Computed values

r²SCAN ΔSCF run on wurtzite BeO (P63mc), (V(O) + V(Be)) complex, charge -2, atom: Be with 4 O at 1.54 to 1.71 Å, 2.6 Å from the defect (remark: such values missed their lab check, which had only other elements) finished: Be 1s core-electron binding energy shift (ΔCEBE) relative to the pristine lattice = -1.60 eV, Be 1s BE shift due to initial-state effects, relative to the perfect lattice = -1.58 eV, final-state relaxation contribution to the Be 1s BE shift from the perfect-lattice value = -0.02 eV